{"compound": "NaLiTa2O6", "space_group": "#25", "method": "MACE-MPA-0 (machine-learned potential)", "softest optical mode frequency at q = 0 (negative if unstable) [cm-1]": 66.21}
{"compound": "Li3VO4 (lithium orthovanadate)", "space_group": "#31", "system": "-1.6% uniaxial strain along [010]", "method": "DFT (PBE)", "softest optical mode frequency at q = 0 (negative if unstable) [cm-1]": 144.5, "average high-frequency dielectric constant": 3.190, "isotropically averaged refractive index n(λ → ∞)": 1.786}
{"compound": "ordered Mg0.8Zn0.2O", "space_group": "#166", "method": "SevenNet-l3i5+D3(BJ) (machine-learned potential)", "softest optical mode frequency at q = 0 (negative if unstable) [cm-1]": 108.2}
{"compound": "ordered Mg0.5Zn0.5O", "space_group": "#115", "system": "+1% biaxial strain in the (001) plane, other dimensions held", "method": "DFT (PBE)", "softest optical mode frequency at q = 0 (negative if unstable) [cm-1]": 182.8}
{"compound": "CdAuAlS4", "space_group": "#160", "method": "MACE-MPA-0 (machine-learned potential)", "remark": "doubtful: it relaxed to a cell whose proportions differ from the given one's by over 8%", "softest optical mode frequency at q = 0 (negative if unstable) [cm-1]": 31.50}
{"compound": "beta-lithium antimonide", "method": "PET-OMAD-S (machine-learned potential)", "softest optical mode frequency at q = 0 (negative if unstable) [cm-1]": 175.2}
{"compound": "ZrTiCo2Bi2", "space_group": "#115", "method": "DFT-LDA", "softest optical mode frequency at q = 0 (negative if unstable) [cm-1]": 70.79}
{"compound": "SrCu2O2", "space_group": "#141", "system": "+1.6% biaxial strain in the (001) plane", "method": "DFT (PBE)", "softest optical mode frequency at q = 0 (negative if unstable) [cm-1]": 52.78, "average high-frequency dielectric constant": 5.827, "isotropically averaged refractive index n(λ → ∞)": 2.414}
{"compound": "SnGeO4", "space_group": "Cmmm", "system": "+3.6% shear strain between [001] and [010]", "method": "DFT (PBEsol)", "softest optical mode frequency at q = 0 (negative if unstable) [cm-1]": 115.6}
{"compound": "MoS2 (molybdenum disulfide)", "system": "isolated sheet, +0.75% uniaxial strain along a shortest lattice vector", "method": "PW91", "softest optical mode frequency at q = 0 (negative if unstable) [cm-1]": 273.3}
{"compound": "InGaSb2", "space_group": "P3m1", "method": "DFT-LDA", "softest optical mode frequency at q = 0 (negative if unstable) [cm-1]": 32.60}
{"compound": "rutile titanium dioxide", "system": "+1.2% biaxial strain in the (001) plane", "method": "DFT (PBEsol)", "remark": "doubtful", "softest optical mode frequency at q = 0 (negative if unstable) [cm-1]": 26.98}